Relaxed structures from a DFT study of interstitial C near the interface of nitrided SiO2 on 4H-SiC(11-20)

They can include metastable forms and reference structures, such as a clean host or a free molecule. Learned potentials proposed many of the starting structures, and made any amorphous part.

A periodic cell (C69H4N12O60Si107, charge +2), relaxed in r2SCAN:
252
Lattice="10.6618 0 0 0 10.0772 0 0.2082 1.0451 27.3764" pbc="T T T"
C 2.874 1.968 0.538
Si 2.727 0.028 0.62
Si 9.673 5.65 0.609
Si 8.028 0.41 0.711
Si 1.174 2.438 0.727
C 0.698 4.81 0.669
Si 6.2 7.817 0.698
C 6.315 9.693 0.699
Si 6.29 2.858 0.763
Si 4.595 5.271 0.765
Si 0.896 7.854 0.767
N 7.878 2.173 0.881
N 6.217 4.607 0.892
N 4.626 7.016 0.9
N 9.902 7.319 0.878
N 1.038 9.611 0.863
C 0.067 2.088 2.097
Si 8.911 2.801 2.144
C 8.946 4.705 2.096
Si 0.088 0.185 2.213
Si 5.406 0.245 2.213
C 5.386 2.135 2.233
Si 3.643 2.721 2.242
C 3.589 4.614 2.207
Si 1.845 5.269 2.231
Si 7.139 5.301 2.209
C 1.854 7.144 2.202
C 7.191 7.185 2.16
Si 3.659 7.716 2.218
Si 8.933 7.875 2.234
C 3.655 9.608 2.156
C 8.958 9.748 2.175
Si 2.74 0.191 3.732
C 2.714 2.098 3.721
C 8.095 2.177 3.732
C 0.919 4.63 3.719
Si 9.812 5.307 3.73
C 9.825 7.201 3.747
C 6.301 9.694 3.739
Si 8.076 0.274 3.758
Si 0.956 2.746 3.756
Si 6.293 2.769 3.771
C 6.293 4.658 3.758
Si 4.502 5.265 3.78
C 4.513 7.155 3.772
Si 0.955 7.783 3.773
Si 6.292 7.801 3.754
C 0.954 9.672 3.753
Si 0.067 0.231 5.306
Si 5.405 0.236 5.292
C 0.061 2.128 5.261
C 5.399 2.132 5.282
Si 3.619 2.742 5.298
Si 8.95 2.773 5.297
C 3.607 4.63 5.287
C 8.946 4.659 5.264
Si 1.834 5.269 5.297
Si 7.168 5.288 5.307
C 1.842 7.161 5.285
C 7.176 7.179 5.279
Si 3.624 7.787 5.309
Si 8.947 7.807 5.307
C 3.625 9.676 5.272
C 8.952 9.697 5.281
C 2.725 2.127 6.819
C 8.059 2.141 6.82
Si 0.953 2.755 6.831
Si 6.281 2.762 6.837
C 0.944 4.641 6.814
C 6.279 4.649 6.825
Si 4.502 5.274 6.843
Si 9.834 5.285 6.829
C 4.507 7.169 6.832
C 9.838 7.177 6.823
Si 0.952 7.794 6.839
Si 6.283 7.8 6.832
C 0.955 9.682 6.83
C 6.284 9.688 6.818
Si 2.73 10.31 6.834
Si 8.061 10.323 6.837
C 5.388 2.136 8.353
C 10.72 2.131 8.352
Si 3.612 2.757 8.381
Si 8.943 2.76 8.378
C 3.61 4.645 8.362
C 8.944 4.647 8.354
Si 1.835 5.277 8.371
Si 7.169 5.283 8.374
C 1.843 7.17 8.354
C 7.174 7.175 8.35
Si 3.618 7.797 8.382
Si 8.949 7.799 8.373
C 3.616 9.686 8.363
C 8.95 9.687 8.361
Si 0.063 10.314 8.387
Si 5.393 10.32 8.366
C 2.717 2.133 9.913
C 8.049 2.136 9.907
Si 0.939 2.753 9.913
Si 6.272 2.763 9.902
C 0.942 4.641 9.894
C 6.277 4.651 9.898
Si 4.503 5.281 9.91
Si 9.828 5.275 9.91
C 4.513 7.177 9.907
C 9.842 7.17 9.891
Si 0.958 7.794 9.904
Si 6.289 7.801 9.899
C 0.952 9.683 9.923
C 6.283 9.688 9.883
Si 2.727 10.315 9.923
Si 8.06 10.319 9.912
C 5.386 2.147 11.423
C 10.708 2.128 11.439
C 8.927 4.64 11.445
C 3.622 4.656 11.436
Si 1.837 5.267 11.438
Si 7.154 5.286 11.448
C 1.853 7.173 11.416
C 7.181 7.182 11.419
Si 8.967 7.8 11.437
C 8.943 9.691 11.443
Si 5.401 10.323 11.424
Si 8.924 2.746 11.471
Si 3.597 2.764 11.467
Si 3.633 7.798 11.462
C 3.615 9.695 11.458
Si 10.72 10.308 11.485
C 2.669 2.145 13.04
C 8.022 2.127 13.04
Si 0.894 2.722 13.017
Si 6.254 2.772 12.988
C 0.933 4.625 12.976
C 6.268 4.661 13.018
Si 4.484 5.291 13.007
Si 9.846 5.283 12.965
C 4.554 7.173 13.021
C 9.89 7.17 12.96
Si 0.996 7.788 12.981
Si 6.32 7.798 12.986
C 6.294 9.692 12.955
Si 2.706 10.338 13.014
Si 8.07 10.299 13.018
C 0.952 9.676 13.075
N 2.015 7.105 14.239
N 10.576 2.003 14.322
N 5.224 2.143 14.256
N 3.493 4.626 14.313
N 7.324 7.137 14.278
N 9.01 9.579 14.346
Si 1.884 5.371 14.417
Si 8.936 7.817 14.445
Si 5.345 10.457 14.378
Si 8.993 2.766 14.544
Si 3.645 2.874 14.478
C 8.999 4.668 14.546
Si 7.242 5.378 14.475
Si 3.589 7.823 14.493
C 3.649 9.688 14.486
Si 10.598 10.328 14.564
H 3.141 10.045 15.393
O 6.346 10.113 15.583
O 0.919 5.15 15.73
H 8.411 2.265 15.807
O 6.457 4.92 15.81
O 9.647 7.109 15.75
Si 9.98 5.498 15.919
O 4.177 7.321 15.919
O 3.14 2.519 16.001
O 0.44 9.883 16.071
O 4.15 4.678 17.129
Si 5.734 5.042 17.234
Si 6.394 10.016 17.166
Si 3.327 3.32 17.42
O 9.534 5.045 17.407
Si 4.642 7.59 17.443
O 5.147 9.112 17.64
O 7.789 9.353 17.571
Si 0.527 9.961 17.703
O 6.404 1.41 17.781
O 5.844 6.557 17.771
O 0.381 1.436 18.102
O 1.888 3.576 18.084
O 1.95 9.42 18.243
O 6.4 3.994 18.261
O 4.207 2.501 18.519
O 3.434 7.329 18.486
O 10.084 9.138 18.576
Si 5.816 2.56 18.719
Si 0.925 2.65 18.994
Si 9.856 5 18.985
Si 8.527 9.28 18.995
O 0.416 6.02 19.332
Si 2.727 8.506 19.332
O 10.301 3.516 19.445
O 7.883 8.011 19.758
O 8.594 5.465 19.901
O 8.253 10.568 19.956
O 3.9 9.352 20.054
O 6.288 2.315 20.233
O 1.783 2.132 20.267
O 1.76 7.912 20.497
Si 0.64 6.786 20.74
Si 8.407 6.852 20.73
Si 7.184 1.183 20.96
O 9.867 7.369 21.248
Si 4.525 9.797 21.462
O 6.117 10.132 21.471
Si 2.324 1.828 21.732
O 3.729 1.064 21.864
O 1.03 5.729 21.929
O 7.403 6.637 21.979
O 8.032 1.937 22.136
O 1.157 0.974 22.486
O 4.209 8.602 22.517
O 2.584 3.172 22.62
O 9.644 4.128 22.637
O 6.953 4.207 22.89
Si 8.285 3.278 23.006
Si 10.808 5.156 23.151
Si 6.758 5.786 23.196
O 5.23 6.302 23.48
Si 4.837 7.861 23.79
O 10.151 6.344 24.019
O 6.236 8.589 24.093
Si 0.97 10.85 24.068
Si 2.27 3.379 24.178
O 1.145 4.527 24.276
O 10.076 10.74 24.419
O 8.546 2.828 24.564
O 7.584 6.007 24.59
O 1.82 9.58 24.558
O 1.6 2.061 24.857
O 8.78 8.32 24.882
Si 8.959 6.729 24.996
O 3.572 3.719 25.075
O 3.876 8.092 25.099
O 7.486 10.58 25.051
Si 8.844 1.366 25.17
Si 7.337 8.987 25.159
Si 2.777 9.082 25.744
H 0.211 4.898 26.415
O 9.301 6.28 26.539
Si 4.103 3.955 26.562
O 6.933 8.405 26.619
O 3.4 10.35 26.629
O 9.181 1.356 26.761
O 5.651 3.476 26.79
O 1.797 8.301 26.796
O 4.085 5.568 26.865
N 0.896 4.867 27.175
H 5.987 11.093 27.186

A periodic cell (C69H4N12O60Si107, charge -2), relaxed in r2SCAN:
252
Lattice="10.6618 0 0 0 10.0772 0 0.2082 1.0451 27.3764" pbc="T T T"
Si 2.618 0.347 0.722
C 2.713 2.253 0.659
Si 0.92 2.977 0.704
N 10.165 7.33 0.723
Si 1.095 8.161 0.717
Si 7.993 0.439 0.753
Si 6.268 2.897 0.813
N 0.916 4.735 0.821
Si 4.606 5.334 0.818
Si 6.239 7.848 0.769
C 6.282 9.724 0.753
N 7.851 2.184 0.939
N 6.214 4.64 0.934
N 4.684 7.071 0.965
N 1 9.88 1.015
Si 9.074 7.801 2.09
Si 5.364 0.315 2.244
C 10.675 2.245 2.213
Si 8.886 2.889 2.224
Si 7.209 5.316 2.227
Si 1.794 5.379 2.204
C 7.261 7.215 2.177
C 1.871 7.255 2.243
Si 3.643 7.82 2.201
C 3.617 9.733 2.206
C 8.965 9.746 2.174
Si 0.038 0.374 2.28
C 5.34 2.202 2.287
Si 3.58 2.837 2.261
C 3.57 4.725 2.26
C 8.872 4.68 2.275
Si 9.791 5.314 3.696
C 9.851 7.228 3.73
Si 6.323 7.839 3.738
Si 2.711 0.28 3.759
Si 8.062 0.283 3.751
C 2.685 2.183 3.778
C 8.045 2.168 3.797
Si 0.91 2.839 3.76
Si 6.271 2.824 3.793
C 0.932 4.718 3.767
C 6.25 4.716 3.8
Si 4.487 5.341 3.789
C 4.528 7.239 3.787
Si 0.959 7.854 3.764
C 6.286 9.731 3.767
C 0.929 9.754 3.817
Si 0.055 0.293 5.327
Si 5.393 0.285 5.294
C 0.043 2.189 5.321
C 5.372 2.18 5.327
Si 3.594 2.807 5.305
Si 8.928 2.814 5.306
C 3.59 4.696 5.327
C 8.941 4.701 5.324
Si 1.817 5.333 5.295
Si 7.167 5.323 5.301
C 1.847 7.229 5.319
C 7.185 7.22 5.301
Si 3.627 7.849 5.302
Si 8.962 7.838 5.265
C 3.613 9.738 5.314
C 8.946 9.727 5.308
Si 2.721 0.285 6.843
Si 8.054 0.282 6.831
Si 0.935 2.806 6.841
Si 6.268 2.803 6.843
Si 4.495 5.321 6.842
Si 9.825 5.32 6.833
C 9.841 7.216 6.835
Si 0.954 7.842 6.837
Si 6.288 7.838 6.823
C 6.278 9.727 6.844
C 2.711 2.179 6.86
C 8.044 2.176 6.864
C 0.939 4.693 6.853
C 6.271 4.692 6.859
C 4.51 7.217 6.856
C 0.947 9.731 6.875
C 5.378 2.173 8.387
C 10.711 2.172 8.394
Si 3.603 2.798 8.384
Si 8.934 2.797 8.386
C 3.606 4.687 8.392
C 8.939 4.685 8.395
Si 1.83 5.317 8.373
Si 7.166 5.317 8.375
C 1.843 7.211 8.383
C 7.176 7.211 8.372
Si 3.619 7.836 8.379
Si 8.952 7.833 8.36
C 3.612 9.726 8.394
C 8.945 9.723 8.386
Si 5.389 10.356 8.366
Si 10.72 10.356 8.396
C 2.711 2.167 9.94
C 8.042 2.166 9.939
Si 0.931 2.787 9.922
Si 6.266 2.794 9.908
C 0.941 4.676 9.923
C 6.274 4.683 9.924
Si 4.501 5.313 9.913
Si 9.825 5.306 9.916
C 4.515 7.21 9.929
C 9.843 7.202 9.91
Si 0.96 7.826 9.907
Si 6.292 7.831 9.898
C 6.28 9.719 9.905
Si 2.724 10.348 9.928
Si 8.057 10.349 9.914
C 0.949 9.716 9.953
C 5.383 2.173 11.448
Si 1.837 5.294 11.444
C 1.853 7.201 11.439
C 7.183 7.208 11.439
Si 8.969 7.825 11.439
Si 5.4 10.348 11.426
C 10.704 2.155 11.468
Si 3.594 2.791 11.469
Si 8.92 2.772 11.479
C 3.622 4.683 11.459
C 8.927 4.667 11.472
Si 7.155 5.311 11.451
Si 3.635 7.825 11.463
C 3.613 9.722 11.481
C 8.942 9.717 11.465
Si 10.719 10.335 11.491
Si 0.892 2.742 13.028
Si 6.252 2.79 12.997
C 0.936 4.646 12.998
C 6.269 4.68 13.036
Si 4.485 5.31 13.012
Si 9.85 5.303 12.973
C 4.558 7.192 13.036
C 9.892 7.191 12.981
Si 0.999 7.809 12.989
Si 6.323 7.816 12.991
C 6.294 9.711 12.967
Si 8.07 10.316 13.025
Si 2.706 10.355 13.021
C 8.02 2.145 13.065
C 2.667 2.163 13.054
C 0.952 9.697 13.096
N 10.578 2.019 14.349
N 5.227 2.156 14.28
N 3.497 4.642 14.333
N 2.016 7.124 14.262
N 7.324 7.15 14.302
Si 1.887 5.387 14.426
N 9.007 9.593 14.37
Si 5.344 10.469 14.379
Si 3.643 2.887 14.472
Si 7.248 5.388 14.477
Si 3.593 7.833 14.496
Si 8.939 7.829 14.458
C 3.649 9.7 14.504
Si 8.994 2.78 14.553
C 9.006 4.682 14.56
Si 10.599 10.34 14.571
H 3.144 10.056 15.411
O 6.339 10.095 15.586
H 8.418 2.293 15.827
O 6.482 4.896 15.819
O 0.928 5.168 15.75
O 9.642 7.114 15.774
Si 9.985 5.502 15.931
O 4.184 7.306 15.92
O 3.127 2.516 15.989
O 0.443 9.883 16.079
O 4.174 4.646 17.144
Si 5.76 5.003 17.24
Si 6.404 9.959 17.16
Si 3.344 3.286 17.412
O 9.552 5.022 17.417
Si 4.657 7.547 17.442
O 5.143 9.076 17.638
O 7.765 9.223 17.55
Si 0.543 9.892 17.71
O 6.462 1.354 17.773
O 5.872 6.523 17.762
O 1.919 3.535 18.098
O 0.485 1.35 18.172
O 1.935 9.255 18.217
O 6.418 3.94 18.259
O 4.24 2.428 18.462
O 3.474 7.238 18.494
O 10.069 9.077 18.541
Si 5.842 2.496 18.706
Si 0.998 2.594 19.047
Si 9.901 4.934 18.994
Si 8.515 9.17 18.976
O 0.472 5.934 19.335
Si 2.736 8.401 19.342
O 10.334 3.436 19.421
O 7.913 7.9 19.763
O 8.645 5.389 19.915
O 8.209 10.473 19.887
O 3.883 9.314 20.005
O 6.279 2.229 20.217
O 1.897 2.141 20.3
O 1.817 7.778 20.518
Si 0.687 6.659 20.78
Si 8.462 6.768 20.771
Si 7.164 1.07 20.933
O 9.929 7.316 21.214
O 6.094 10.029 21.42
Si 4.509 9.646 21.46
Si 2.321 1.737 21.805
O 3.669 0.855 21.933
O 1.024 5.55 21.915
O 7.485 6.542 22.02
O 8.051 1.772 22.074
O 1.042 0.946 22.4
O 4.319 8.336 22.356
O 9.676 3.897 22.544
O 2.676 3.036 22.704
O 7.004 4.062 22.728
Si 8.302 3.11 22.958
Si 10.79 4.943 23.145
Si 6.81 5.604 23.185
O 5.269 6.062 23.338
Si 4.662 7.536 23.727
O 10.037 6.157 23.854
Si 0.901 10.606 23.983
O 1.537 9.143 24.099
Si 2.254 3.168 24.276
O 1.056 4.255 24.259
O 5.872 8.361 24.405
O 10.011 10.637 24.392
O 8.45 2.668 24.504
O 7.585 5.722 24.608
O 3.349 7.425 24.62
O 8.563 8.081 24.695
O 1.685 1.734 24.765
O 7.417 10.385 24.878
Si 8.952 6.537 24.979
Si 8.745 1.204 25.142
O 3.465 3.675 25.203
Si 7.202 8.814 25.174
Si 2.174 8.315 25.395
O 1.053 7.274 25.986
O 9.464 6.217 26.478
O 9.005 1.258 26.721
Si 4.008 4.036 26.691
O 7.061 8.42 26.719
H 0.414 3.657 26.839
C 2.511 9.338 26.769
O 3.243 10.625 26.755
O 5.566 3.507 26.87
O 4.131 5.668 26.869
H 5.935 11.097 27.241
Si 10.759 6.865 27.27

A periodic cell (C69H4N12O60Si107, charge +1, net moment 1 μB), relaxed in r2SCAN:
252
Lattice="10.6618 0 0 0 10.0772 0 0.2082 1.0451 27.3764" pbc="T T T"
C 2.806 1.986 0.513
Si 9.592 5.493 0.507
Si 2.676 0.051 0.59
Si 8.028 0.39 0.71
Si 6.203 7.81 0.692
C 6.315 9.683 0.709
Si 1.174 2.756 0.825
Si 6.3 2.842 0.774
Si 4.62 5.262 0.804
Si 0.912 7.786 0.786
N 7.886 2.146 0.897
N 1.434 4.461 0.894
N 6.233 4.585 0.921
N 4.638 7.011 0.915
N 9.954 7.162 0.884
N 1.022 9.553 0.86
C 0.072 2.099 2.134
C 8.948 4.673 2.107
C 7.21 7.164 2.147
C 3.647 9.622 2.139
Si 0.099 0.193 2.182
Si 5.403 0.24 2.211
C 5.389 2.124 2.243
Si 3.649 2.73 2.247
Si 8.928 2.782 2.158
Si 7.168 5.275 2.227
C 1.887 7.139 2.239
Si 3.675 7.727 2.225
Si 8.971 7.813 2.202
C 8.976 9.706 2.153
C 3.673 4.624 2.289
Si 1.946 5.288 2.335
Si 2.745 0.195 3.723
Si 8.093 0.249 3.742
C 2.724 2.1 3.735
C 8.103 2.152 3.743
Si 9.843 5.29 3.716
C 9.847 7.185 3.749
Si 6.317 7.793 3.745
C 6.311 9.685 3.737
Si 0.958 2.741 3.764
Si 6.307 2.758 3.777
C 0.957 4.63 3.765
C 6.33 4.648 3.79
Si 4.558 5.264 3.817
C 4.54 7.16 3.785
Si 0.974 7.787 3.779
C 0.96 9.676 3.75
Si 0.081 0.229 5.3
Si 5.418 0.23 5.287
C 0.074 2.123 5.284
C 5.411 2.126 5.293
Si 3.632 2.743 5.301
Si 8.965 2.761 5.298
C 3.631 4.631 5.314
C 8.976 4.649 5.271
Si 1.853 5.267 5.321
Si 7.203 5.279 5.316
C 1.861 7.162 5.302
C 7.198 7.172 5.283
Si 3.643 7.788 5.312
Si 8.969 7.796 5.3
C 3.636 9.676 5.273
C 8.966 9.685 5.28
C 2.74 2.125 6.83
C 8.073 2.134 6.829
Si 0.966 2.75 6.838
Si 6.296 2.757 6.839
C 0.965 4.638 6.84
C 6.301 4.645 6.839
Si 9.855 5.277 6.83
C 4.525 7.167 6.843
C 9.857 7.17 6.828
Si 0.97 7.791 6.842
Si 6.302 7.794 6.83
C 0.968 9.68 6.835
C 6.299 9.682 6.82
Si 2.744 10.309 6.83
Si 8.076 10.316 6.83
Si 4.522 5.271 6.855
C 0.072 2.127 8.366
C 5.402 2.133 8.362
Si 3.627 2.754 8.383
Si 8.958 2.755 8.38
C 3.628 4.643 8.378
C 8.961 4.643 8.364
Si 1.853 5.273 8.382
Si 7.186 5.278 8.379
C 1.859 7.168 8.366
C 7.191 7.171 8.357
Si 3.635 7.794 8.384
Si 8.966 7.794 8.37
C 3.63 9.684 8.367
C 8.963 9.683 8.363
Si 0.077 10.311 8.385
Si 5.407 10.316 8.362
C 2.73 2.131 9.921
C 8.062 2.133 9.914
Si 0.951 2.75 9.917
Si 6.285 2.76 9.904
C 0.957 4.639 9.908
C 6.293 4.649 9.908
Si 4.519 5.278 9.917
Si 9.843 5.272 9.913
C 4.528 7.175 9.917
C 9.857 7.167 9.897
Si 0.973 7.791 9.906
Si 6.304 7.798 9.9
C 0.965 9.68 9.928
C 6.296 9.685 9.886
Si 2.74 10.312 9.921
Si 8.073 10.316 9.909
C 5.398 2.145 11.429
C 10.72 2.126 11.447
C 3.636 4.655 11.447
Si 1.85 5.265 11.444
C 1.866 7.171 11.425
C 7.194 7.18 11.426
Si 8.98 7.797 11.437
C 8.955 9.689 11.445
Si 5.413 10.321 11.421
Si 8.936 2.744 11.473
Si 3.609 2.763 11.469
C 8.941 4.638 11.453
Si 7.168 5.284 11.452
Si 3.647 7.797 11.466
C 3.627 9.693 11.463
Si 10.732 10.306 11.484
C 2.68 2.143 13.044
C 8.033 2.125 13.046
Si 0.905 2.721 13.02
Si 6.265 2.77 12.991
C 0.945 4.624 12.985
C 6.281 4.659 13.025
Si 4.497 5.289 13.012
Si 9.858 5.282 12.97
C 4.567 7.172 13.032
C 9.902 7.169 12.965
Si 1.008 7.787 12.983
Si 6.332 7.796 12.988
C 6.304 9.691 12.955
Si 2.715 10.336 13.012
Si 8.08 10.298 13.016
C 0.962 9.675 13.078
N 2.026 7.105 14.246
N 10.587 2.003 14.328
N 5.234 2.141 14.262
N 3.505 4.625 14.321
N 7.336 7.137 14.284
N 9.018 9.578 14.348
Si 1.896 5.37 14.421
Si 8.948 7.817 14.446
Si 5.35 10.454 14.372
Si 9.004 2.764 14.548
Si 3.653 2.873 14.48
Si 7.252 5.378 14.479
Si 3.598 7.823 14.5
C 3.655 9.688 14.487
C 9.01 4.667 14.556
Si 10.606 10.327 14.561
H 3.15 10.048 15.393
O 6.341 10.097 15.58
O 0.933 5.152 15.737
H 8.422 2.265 15.813
O 6.461 4.927 15.815
O 9.659 7.112 15.754
Si 9.995 5.501 15.924
O 4.171 7.334 15.939
O 3.142 2.521 16.003
O 0.443 9.881 16.069
O 4.145 4.683 17.131
Si 5.73 5.045 17.235
Si 6.395 10.021 17.162
Si 3.32 3.325 17.42
O 9.559 5.058 17.416
Si 4.641 7.594 17.463
O 7.807 9.387 17.55
O 5.163 9.11 17.661
Si 0.528 9.955 17.699
O 6.388 1.422 17.759
O 5.842 6.556 17.779
O 0.396 1.428 18.105
O 1.88 3.579 18.083
O 1.944 9.393 18.229
O 6.393 3.995 18.261
O 4.197 2.507 18.521
O 3.441 7.327 18.515
O 10.084 9.137 18.573
Si 5.807 2.562 18.715
Si 0.924 2.648 19
Si 9.858 4.995 18.999
Si 8.527 9.287 18.982
Si 2.707 8.501 19.346
O 10.286 3.5 19.438
O 0.418 5.996 19.393
O 7.865 8.004 19.702
O 8.578 5.461 19.883
O 3.865 9.383 20.043
O 8.25 10.563 19.955
O 6.284 2.307 20.221
O 1.779 2.15 20.276
O 1.729 7.916 20.508
Si 8.366 6.853 20.697
Si 0.603 6.799 20.789
Si 7.179 1.18 20.958
O 9.812 7.384 21.242
Si 4.506 9.823 21.449
O 6.107 10.124 21.449
Si 2.329 1.849 21.744
O 3.755 1.117 21.837
O 7.312 6.641 21.896
O 0.97 5.794 22.022
O 8.021 1.948 22.122
O 1.188 0.954 22.483
O 4.141 8.637 22.489
O 2.578 3.193 22.626
O 9.601 4.156 22.649
O 6.894 4.207 22.805
Si 8.236 3.3 22.996
Si 6.663 5.786 23.11
Si 10.756 5.165 23.231
O 5.138 6.315 23.379
Si 4.769 7.87 23.752
O 6.165 8.601 24.044
Si 0.953 10.852 24.068
Si 2.276 3.382 24.196
O 10.079 6.285 24.166
O 1.134 4.511 24.294
O 10.043 10.81 24.365
O 7.463 6.01 24.498
O 8.466 2.856 24.554
O 1.737 9.554 24.59
O 1.631 2.041 24.84
O 8.688 8.319 24.788
Si 8.801 6.726 25.015
O 7.439 10.603 24.967
Si 8.795 1.387 25.14
O 3.576 3.746 25.084
O 3.822 8.089 25.061
Si 7.27 9.015 25.105
Si 2.745 9.078 25.751
H 0.813 5.254 26.323
Si 4.097 3.955 26.591
O 8.854 6.372 26.59
O 6.863 8.461 26.568
O 3.378 10.355 26.606
O 9.127 1.319 26.725
O 5.646 3.452 26.81
O 1.834 8.261 26.819
O 4.141 5.569 26.884
H 5.984 11.08 27.196
C 0.625 5.585 27.353
